compound  case  method  density of states N(E) averaged over approximately EF ± 0.2 eV [states/eV per atom]
(0 0 1) anti-rutile dititanium nitride surface  6.0 Å film  GGA-PBE  1.013